Calculated properties

* gaseous ZrMeCl, name: chloro(methyl)zirconium: ωB97M-V//ωB97X-D3(BJ) (remark: the singlet is spin-contaminated, so the true gap may differ much; a ground state's spin is unsure) ΔE_elec(singlet − triplet) 0.05 eV
* gaseous TiCpF2⁻, triplet, anion of: (cyclopentadienyl)difluorotitanium: ωB97M-V//ωB97X-D3(BJ) (remark: the singlet is spin-contaminated, so the true gap may differ much; a ground state's spin is unsure) ΔE_elec(singlet − triplet) 0.09 eV
* gaseous NiMe⁻, triplet, anion of: methylnickel: PBE0-D3(BJ)//ωB97X-D3(BJ) (remark: the singlet is spin-contaminated, so the true gap is probably about twice this; a ground state's spin is unsure) ΔE_elec(singlet − triplet) 0.12 eV
* gaseous Ni(O2CH)⁻, triplet, anion of: (formato)nickel: B2GP-PLYP-D3(BJ)//ωB97X-D3(BJ) (remark: the singlet is spin-contaminated, so the true gap is probably about twice this; a ground state's spin is unsure) ΔE_elec(singlet − triplet) 0.12 eV
* gaseous CuF(dmap)⁺, triplet, cation of: (1-dimethylamino-2-propoxo)fluorocopper: ωB97M-V//ωB97X-D3(BJ) (remark: the singlet is spin-contaminated, so the true gap is probably about twice this; a ground state's spin is unsure; the ion is at best metastable) ΔE_elec(singlet − triplet) 0.05 eV
* gaseous WO(OMe)⁻, triplet, anion of: methoxooxotungsten: r2SCAN-D4//ωB97X-D3(BJ) (remark: the singlet is spin-contaminated, so the true gap is probably about twice this; a ground state's spin is unsure) ΔE_elec(singlet − triplet) -0.06 eV
* gaseous MoFCl2⁺, triplet, cation of: dichlorofluoromolybdenum: B2GP-PLYP-D3(BJ)//ωB97X-D3(BJ) (remark: the singlet is spin-contaminated, so the true gap is probably about twice this) ΔE_elec(singlet − triplet) 0.27 eV
* gaseous Mo(EtCp)⁺, triplet, rearranged, cation of: (ethylcyclopentadienyl)molybdenum: B2GP-PLYP-D3(BJ)//ωB97X-D3(BJ) (remark: the singlet is spin-contaminated, so the true gap is probably about twice this) ΔE_elec(singlet − triplet) 0.34 eV
* gaseous SiF(NH3)⁻, triplet, in loosely held pieces, anion of: amminefluorosilicon: ωB97M-V//ωB97X-D3(BJ) (remark: the singlet is spin-contaminated, so the true gap is probably about twice this) ΔE_elec(singlet − triplet) 0.25 eV
* gaseous Ge(OH)⁻, triplet, anion of: hydroxogermanium: PBE0-D3(BJ)//ωB97X-D3(BJ) (remark: the singlet is spin-contaminated, so the true gap is probably about twice this) ΔE_elec(singlet − triplet) 0.20 eV
* gaseous RhMe2⁺, triplet, cation of: dimethylrhodium: PBE0-D3(BJ)//ωB97X-D3(BJ) (remark: the singlet is spin-contaminated, so the true gap may differ much; a ground state's spin is unsure) ΔE_elec(singlet − triplet) 0.07 eV
* gaseous VO(NH2), name: amidooxovanadium: ωB97M-V//ωB97X-D3(BJ) (remark: the singlet is spin-contaminated, so the true gap is probably about twice this) ΔE_elec(singlet − triplet) 0.39 eV
* gaseous RhCp(NCMe), name: (acetonitrile)(cyclopentadienyl)rhodium: B2GP-PLYP-D3(BJ)//ωB97X-D3(BJ) (remark: the singlet is spin-contaminated, so the true gap is probably about twice this) ΔE_elec(singlet − triplet) 0.18 eV
* gaseous MoCl4(NEt2)⁻, triplet, anion of: tetrachloro(diethylamido)molybdenum: B2GP-PLYP-D3(BJ)//ωB97X-D3(BJ) (remark: the singlet is spin-contaminated, so the true gap is probably about twice this) ΔE_elec(singlet − triplet) 0.38 eV
* gaseous PtOF⁺, triplet, cation of: fluorooxoplatinum: B2GP-PLYP-D3(BJ)//ωB97X-D3(BJ) (remark: the singlet is spin-contaminated, so the true gap is probably about twice this; spin-contaminated) ΔE_elec(singlet − triplet) 0.32 eV
* gaseous RhCp(N2), name: (cyclopentadienyl)(dinitrogen)rhodium: ωB97M-V//ωB97X-D3(BJ) (remark: the singlet is spin-contaminated, so the true gap may differ much; a ground state's spin is unsure) ΔE_elec(singlet − triplet) 0.11 eV
* gaseous CrO2Br⁻, triplet, anion of: bromodioxochromium: B2GP-PLYP-D3(BJ)//ωB97X-D3(BJ) (remark: the singlet is spin-contaminated, so the true gap is probably about twice this) ΔE_elec(singlet − triplet) 0.31 eV
* gaseous Ir(O)H2⁺, triplet, cation of: dihydridooxoiridium: r2SCAN-D4//ωB97X-D3(BJ) (remark: the singlet is spin-contaminated, so the true gap is probably about twice this) ΔE_elec(singlet − triplet) 0.31 eV
* gaseous CuF(NH2)⁺, triplet, cation of: amidofluorocopper: B2GP-PLYP-D3(BJ)//ωB97X-D3(BJ) (remark: the singlet is spin-contaminated, so the true gap is probably about twice this; a ground state's spin is unsure) ΔE_elec(singlet − triplet) 0.03 eV
* gaseous IrOF2⁻, triplet, anion of: difluorooxoiridium: B2GP-PLYP-D3(BJ)//ωB97X-D3(BJ) (remark: the singlet is spin-contaminated, so the true gap may differ much) ΔE_elec(singlet − triplet) 0.21 eV
* gaseous MoFCl3, name: trichlorofluoromolybdenum: PBE0-D3(BJ)//ωB97X-D3(BJ) (remark: the singlet is spin-contaminated, so the true gap is probably about twice this) ΔE_elec(singlet − triplet) 0.36 eV
* gaseous Zn(NEt2)⁺, triplet, cation of: (diethylamido)zinc: PBE0-D3(BJ)//ωB97X-D3(BJ) (remark: the singlet is spin-contaminated, so the true gap is probably about twice this; the ion is at best metastable) ΔE_elec(singlet − triplet) 0.06 eV
* gaseous TaHF2, name: difluorohydridotantalum: ωB97M-V//ωB97X-D3(BJ) (remark: the singlet is spin-contaminated, so the true gap may differ much; a ground state's spin is unsure) ΔE_elec(singlet − triplet) 0.14 eV
* gaseous Ti(C5Me5)(OMe), name: methoxo(pentamethylcyclopentadienyl)titanium: ωB97M-V//ωB97X-D3(BJ) (remark: the singlet is spin-contaminated, so the true gap is probably about twice this) ΔE_elec(singlet − triplet) 0.29 eV
* gaseous Ti(NH2)⁺, triplet, cation of: amidotitanium: B2GP-PLYP-D3(BJ)//ωB97X-D3(BJ) (remark: the singlet is spin-contaminated, so the true gap is probably about twice this) ΔE_elec(singlet − triplet) 0.47 eV
* gaseous RuF(CO)⁺, triplet, cation of: carbonylfluororuthenium: ωB97M-V//ωB97X-D3(BJ) (remark: the singlet is spin-contaminated, so the true gap is probably about twice this; a ground state's spin is unsure) ΔE_elec(singlet − triplet) 0.36 eV
* gaseous IrOI2⁻, triplet, anion of: diiodooxoiridium: ωB97M-V//ωB97X-D3(BJ) (remark: the singlet is spin-contaminated, so the true gap is probably about twice this) ΔE_elec(singlet − triplet) 0.25 eV
* gaseous MoCl4(OtBu)⁻, triplet, anion of: (tert-butoxo)tetrachloromolybdenum: ωB97M-V//ωB97X-D3(BJ) (remark: the singlet is spin-contaminated, so the true gap is probably about twice this) ΔE_elec(singlet − triplet) 0.33 eV
* gaseous TiEt⁻, triplet, anion of: ethyltitanium: ωB97M-V//ωB97X-D3(BJ) (remark: the singlet is spin-contaminated, so the true gap is probably about twice this) ΔE_elec(singlet − triplet) 0.42 eV
* gaseous PtOF2, name: difluorooxoplatinum: r2SCAN-D4//ωB97X-D3(BJ) (remark: the singlet is spin-contaminated, so the true gap is probably about twice this) ΔE_elec(singlet − triplet) 0.02 eV
* gaseous Ni(acac)⁺, triplet, cation of: (acetylacetonato)nickel: ωB97M-V//ωB97X-D3(BJ) (remark: the singlet is spin-contaminated, so the true gap may differ much) ΔE_elec(singlet − triplet) 0.17 eV
* gaseous W(O)Me⁺, triplet, cation of: methyloxotungsten: ωB97M-V//ωB97X-D3(BJ) (remark: the singlet is spin-contaminated, so the true gap is probably about twice this) ΔE_elec(singlet − triplet) 0.29 eV